aqueous species Ca(C3H2O4)(OH)(H2O)5⁻, capped trigonal prismatic, singlet, ligand bound by 1 carboxyl O; ligand, in any protonation state: malonate
functional: ωB97M-V/SMD//B3LYP-D4 with 12 explicit outer waters
total outer-water charge (IAO): -0.38 e

aqueous species Pb(C3H2O4)(OH)(H2O)4⁻, pentagonal pyramidal, singlet, ligand bound by 1 carboxyl O; ligand, in any protonation state: malonate
functional: ωB97M-V/SMD//B3LYP-D4 with 12 explicit outer waters
total outer-water charge (IAO): -0.32 e

aqueous [Ti(H2PO4)(H2O)5]²⁺, octahedral, doublet, ligand bound by 1 phosphoryl O, protonated at phosphoryl O ×2; ligand, in any protonation state: phosphate
functional: ωB97M-V/SMD//B3LYP-D4 with 12 explicit outer waters
total outer-water charge (IAO): 0.85 e

[Ce(C2H5O7P2)(H2O)6] in aqueous solution, dodecahedral, doublet, ligand bound by 2 phosphoryl O, protonated at alcohol O and phosphoryl O; ligand, in any protonation state: 1-hydroxyethane-1,1-diphosphonate
functional: ωB97M-V/SMD//B3LYP-D4 with 12 explicit outer waters
total outer-water charge (IAO): 0.05 e

[Co(C5H7O2)2(H2O)2] in aqueous solution, octahedral, quartet, ligand bound by 4 carbonyl O; ligand, in any protonation state: acetylacetonate
functional: ωB97M-V/SMD//B3LYP-D4 with 12 explicit outer waters
total outer-water charge (IAO): -0.12 e

[Au(C2H7NO)2(H2O)]³⁺ complex in water, square planar, singlet, ligand bound by 1 alcohol OH and 2 amine N, protonated at alcohol O and coordinated alcohol O; ligand, in any protonation state: ethanolamine
functional: ωB97M-V/SMD//B3LYP-D4 with 12 explicit outer waters
total outer-water charge (IAO): 0.68 e

[RuO(SO4)(H2O)4] in aqueous solution, octahedral, triplet, ligand bound by 1 sulfuryl O; ligand, in any protonation state: sulfate
functional: ωB97M-V/SMD//B3LYP-D4 with 12 explicit outer waters
total outer-water charge (IAO): 0.24 e

aqueous [Ag(C2H8N2)2]⁺, roughly tetrahedral, singlet, ligand bound by 4 amine N; ligand, in any protonation state: ethylenediamine
functional: ωB97M-V/SMD//B3LYP-D4 with 12 explicit outer waters
total outer-water charge (IAO): -0.02 e

aqueous [NiCl4(H2O)2]⁻, octahedral, doublet
functional: ωB97M-V/SMD//B3LYP-D4 with 12 explicit outer waters
total outer-water charge (IAO): -0.09 e

[Pt(C3H2O4)(OH)2(H2O)2] in aqueous solution, octahedral, singlet, ligand bound by 2 carboxyl O; ligand, in any protonation state: malonate
functional: ωB97M-V/SMD//B3LYP-D4 with 12 explicit outer waters
total outer-water charge (IAO): 0.15 e

[Ca(C4H5O6)(H2O)7]⁺(aq), square antiprismatic, singlet, ligand bound by 1 carboxyl O, protonated at alcohol O ×2 and carboxyl O; ligand, in any protonation state: L-tartrate
functional: ωB97M-V/SMD//B3LYP-D4 with 12 explicit outer waters
total outer-water charge (IAO): 0.31 e

[In(C2H8N2)3]³⁺ complex in water, octahedral, singlet, ligand bound by 6 amine N; ligand, in any protonation state: ethylenediamine
functional: ωB97M-V/SMD//B3LYP-D4 with 12 explicit outer waters
total outer-water charge (IAO): 0.31 e